[r²SCAN+rVV10] HoSI (Pmmn) (remark: 4f levels left out): calculated bandgap in the monolayer limit = 3.14 eV
[HSE06] FePd2Se6 (C2/m): calculated bandgap in the monolayer limit = 0.68 eV
[HSE06] BaTe2F10 (C2/c): calculated bandgap in the monolayer limit = 6.99 eV
[HSE06] PbTiO3 (P21/m): calculated bandgap in the monolayer limit = 4.07 eV
[HSE06] AuAsSe (Pca21): calculated bandgap in the monolayer limit = 1.82 eV
[r²SCAN+rVV10] PdTeSe4 (C2/m): calculated bandgap in the monolayer limit = 0.20 eV, calculated SOC-included band gap Eg of the monolayer = 0.17 eV
[HSE06] MgCo5MnO12 (P1): calculated bandgap in the monolayer limit = 2.51 eV
[HSE06] indium(III) chloride (InCl3) (R-3): calculated bandgap in the monolayer limit = 5.40 eV
[HSE06] Pt2GeO6 (C2/m): calculated bandgap in the monolayer limit = 3.54 eV
[HSE06] Ca3Fe2O5Br2 (I4/mmm): calculated bandgap in the monolayer limit = 3.69 eV
[HSE06] Ca2SI2 (R-3m): calculated bandgap in the monolayer limit = 3.76 eV
[HSE06] yttrium chloride (YCl3) (P-31c): calculated bandgap in the monolayer limit = 6.46 eV
[HSE06] LiMnI3 (C2/m): calculated bandgap in the monolayer limit = 4.43 eV
[HSE06] Co(C10H8N2)(C2O4) (C2): calculated bandgap in the monolayer limit = 2.52 eV
[HSE06] SrBi2O4 (R-3m): calculated bandgap in the monolayer limit = 3.87 eV
[r²SCAN+rVV10] Zr2TeSe3 (Cc): calculated bandgap in the monolayer limit = 0.49 eV, calculated SOC-included band gap Eg of the monolayer = 0.31 eV
[r²SCAN+rVV10] CsH4I3 (C2/m): calculated bandgap in the monolayer limit = 2.37 eV, calculated SOC-included band gap Eg of the monolayer = 2.16 eV
[r²SCAN+rVV10] Cd2SnBr6 (C2/m): calculated bandgap in the monolayer limit = 3.11 eV, calculated minimum vertical band gap of the free-standing layer = 3.30 eV, calculated SOC-included band gap Eg of the monolayer = 3.10 eV
[HSE06] Al2Se5 (C2/m): calculated bandgap in the monolayer limit = 2.33 eV
[HSE06] YAuTe2 (R3m): calculated bandgap in the monolayer limit = 1.49 eV
[r²SCAN+rVV10] RhGeS3 (P21/m): calculated bandgap in the monolayer limit = 0.00 eV
[HSE06] BiGaO3 (R-3): calculated bandgap in the monolayer limit = 4.49 eV
[HSE06] Np2O2IBr (P4mm): calculated bandgap in the monolayer limit = 2.50 eV
[r²SCAN+rVV10] Mn3TeS8 (R-3m): calculated bandgap in the monolayer limit = 0.09 eV, calculated smallest vertical gap between same-spin bands of the free-standing layer = 0.19 eV, calculated SOC-included band gap Eg of the monolayer = 0.08 eV
[r²SCAN+rVV10] MnSiS4 (C2/m): calculated bandgap in the monolayer limit = 0.84 eV, calculated minimum vertical band gap of the free-standing layer = 0.85 eV
[HSE06] CrSe2 (R3m): calculated bandgap in the monolayer limit = 0.56 eV
[r²SCAN+U+rVV10] NiO2 (P-3m1): calculated bandgap in the monolayer limit = 2.19 eV, calculated minimum vertical band gap of the free-standing layer = 2.30 eV
[r²SCAN+rVV10] NiCrTe4 (C2/m): calculated bandgap in the monolayer limit = 0.00 eV
[HSE06] AlSiTe (R-3m): calculated bandgap in the monolayer limit = 2.14 eV
[HSE06] PdGeSe4 (P2/m): calculated bandgap in the monolayer limit = 1.00 eV
[HSE06] RhPoBr (C2/m): calculated bandgap in the monolayer limit = 2.07 eV
[HSE06] rhenium(VII) oxide (Re2O7) (P212121): calculated bandgap in the monolayer limit = 4.10 eV